Computed values

Ti3BBi (Cmcm) | r2SCAN | imaginary part of the interband dielectric function at 3 eV 14 | imaginary part of the interband dielectric function at 5 eV 11
Na2CeYSe4 (P2/m) | r2SCAN+rVV10 | electron band mass 0.90 m₀
TlErP2Se6 (P21) | r2SCAN+rVV10 | cell volume per atom 25.6 Å³ per atom
Mg4NiBi2 (I4/mcm) | r2SCAN | average partial charge on magnesium by Bader partitioning 1.50 e | average partial charge on nickel by Bader partitioning -2.62 e | average partial charge on bismuth by Bader partitioning -1.68 e
MgNi2Ga5 (Immm) | r2SCAN | cell volume per atom 15.5 Å³ per atom
C9H14Br4 (P-1) | r2SCAN+rVV10 | energy above the ground-state hull 89 meV/atom | cohesive energy 4.11 eV atom⁻¹ | ρ 2.51 g cm⁻³
Na2(NH3)H2 (Cm) | r2SCAN+rVV10 shifted to the HSE06 gap | RI at 589 nm (4° from the c axis) 1.56 | n (E ∥ b, λ = 589 nm) 1.59 | refractive index at 589 nm nearly parallel to a* 1.63
Hf2AgZn6 (P6/mmm) | r2SCAN | Hf 5d orbital occupancy per atom 3.8 | barycentre of the filled part of the Hf 5d band referenced to the Fermi energy -2.06 eV | Ag 4d orbital occupancy per atom 9.9 | barycentre of the filled part of the Ag 4d band referenced to the Fermi energy -5.02 eV | Zn 3d orbital occupancy per atom 9.9 | barycentre of the filled part of the Zn 3d band referenced to the Fermi energy -7.47 eV
Sr3In2GeSi (Imm2) | r2SCAN | free-carrier plasma energy without interband screening 2.41 eV | unscreened plasma energy (minimum over polarisation directions) 0.92 eV | lowest plasmon excitation energy 0.67 eV | threshold photon energy ħω_ib for interband absorption 0.70 eV | photon-energy span of the clear window above the plasmon 0.03 eV | fraction of incident sunlight absorbed by an opaque specimen 58 %
CuAu4Al (Cmmm) | r2SCAN | imaginary part of the interband dielectric function at 3 eV 6.2 | imaginary part of the interband dielectric function at 5 eV 4.5
NdRuGe (P4/nmm) | r2SCAN | Nd 5d orbital occupancy per atom 2.2 | barycentre of the filled part of the Nd 5d band referenced to the Fermi energy -2.07 eV | Ru 4d orbital occupancy per atom 7.4 | barycentre of the filled part of the Ru 4d band referenced to the Fermi energy -2.26 eV | Ge 4s orbital occupancy per atom 1.3 | barycentre of the filled part of the Ge 4s band referenced to the Fermi energy -9.06 eV
Sr3PtIn (C2/m) | r2SCAN | Sr 4d PDOS at EF (states/eV/Sr atom) 0.42 | Pt 5d PDOS at EF (states/eV/Pt atom) 0.065 | In 5s PDOS at EF (states/eV/In atom) 0.038 | In 5p PDOS at EF (states/eV/In atom) 0.76
AgTaO3 (R-3) | r2SCAN | energy above the ground-state hull 23 meV/atom | cohesive energy 6.08 eV atom⁻¹ | ρ 8.23 g cm⁻³ | heat of formation with spin-orbit effects included -2.204 eV atom⁻¹; vs expt.: AgTaO3 (perovskite type): density = 9.244 g/cm³ (X-ray cell volume)
Lu2Ni12P7 (P-6) | r2SCAN | absorption cross section per unit volume of a small sphere in water from 400 to 700 nm 18 μm²/μm³ | absorption cross section per unit volume of a small sphere in water from 700 to 1350 nm 6.3 μm²/μm³
ThRh4B4 (P42/nmc) | r2SCAN | elastic tensor component C11 451 GPa | elastic tensor component C12 142 GPa | elastic tensor component C13 162 GPa | elastic tensor component C33 405 GPa | elastic tensor component C44 67.2 GPa | elastic tensor component C66 107 GPa
Ni4AgIn (F-43m) | r2SCAN | G-modulus 56.7 GPa | Young's modulus (Y) 152 GPa | Poisson ratio 0.34 | ρ 9.66 g cm⁻³ | modulus of hydrostatic compression 161 GPa | universal anisotropy factor AU 0.09
MnPt2Cu (I4/mmm) | r2SCAN | cell volume per atom 14.1 Å³ per atom
BaLu2Si3O10 (P21/m) | r2SCAN shifted to the HSE06 gap | threshold energy for direct absorption of 1 per micrometer 6.95 eV | calculated absorption onset relative to the band gap 0.37 eV | threshold energy for direct absorption of 10 per micrometer 8.00 eV | α at 589 nm (direct transitions only) 0.00 per μm | ideal solar cell efficiency η (thickness L = 0.5 μm, direct absorption) 0.0 %
LaIrAuSn2 (P4/nmm) | r2SCAN | first-neighbor distance r(Ir–Sn) 2.56 Å | first-neighbor distance r(Au–Sn) 2.77 Å | first-neighbor distance r(La–Sn) 3.50 Å
Co3Sb4O6F6 (R3) | r2SCAN+U | Co 3d orbital occupancy per atom 7.1 | Co 3d-band center vs. VBM (occupied states) -2.16 eV | Sb 5s orbital occupancy per atom 1.5 | Sb 5s-band center vs. VBM (occupied states) -6.07 eV | Sb 5p orbital occupancy per atom 1.5 | Sb 5p-band center vs. VBM (occupied states) -3.67 eV
C11H20N2O2 (Pc) | r2SCAN+rVV10 | average volume of carbon atoms by Bader partitioning 7.7 Å3 | average volume of hydrogen atoms by Bader partitioning 6.7 Å3 | average volume of oxygen atoms by Bader partitioning 18.4 Å3 | average volume of nitrogen atoms by Bader partitioning 14.3 Å3
SrCoRhP2 (I-4m2) | r2SCAN | DOS at the Fermi level 0.41 per eV per atom
Y2Al (Pnma) | r2SCAN | elastic tensor component C11 91.8 GPa | elastic tensor component C12 31.9 GPa | elastic tensor component C13 31.6 GPa | elastic tensor component C22 100 GPa | elastic tensor component C23 53.0 GPa | elastic tensor component C33 88.6 GPa
Y2RhIr3Ge4 (P-4m2) | r2SCAN | spectral width of the hyperbolic regime 0.00 eV | avg. Im ε_inter for λ from 800 to 2500 nm 36
Yb2Mn12P7 (P-6) | r2SCAN | average volume of ytterbium atoms by Bader partitioning 14.4 Å3 | average volume of manganese atoms by Bader partitioning 11.5 Å3 | average volume of phosphorus atoms by Bader partitioning 18.6 Å3
ordered PbTe0.8S0.2 (R-3m) | r2SCAN+rVV10 | conduction-band effective mass parallel to the ab plane 0.20 m₀ | electron effective mass along the c axis 0.18 m₀
Na5MoO5 (C2/m) | r2SCAN+U | magnetic moment per atom 0.00 μB/atom
ScIr2PdB (P4/mmm) | r2SCAN | absorption cross section per unit volume of a small sphere in water from 400 to 700 nm 10 μm²/μm³ | absorption cross section per unit volume of a small sphere in water from 700 to 1350 nm 3.8 μm²/μm³
Zr9Pd11 (I4/m) | r2SCAN | calculated bandgap 0.00 eV
Th2Hg (I4/mcm) | r2SCAN | bulk modulus B0 74 GPa
HoNiGa (Pnma) | r2SCAN | spectral width of the hyperbolic regime 0.00 eV | avg. Im ε_inter for λ from 800 to 2500 nm 42
Rb2FeTe3O12 (R-3m) | r2SCAN shifted to the HSE06 gap | calculated absorption onset relative to the band gap 0.15 eV | threshold energy for direct absorption of 10 per micrometer 3.02 eV | α at 589 nm (direct transitions only) 0.39 per μm | ideal solar cell efficiency η (thickness L = 0.5 μm, direct absorption) 23.7 %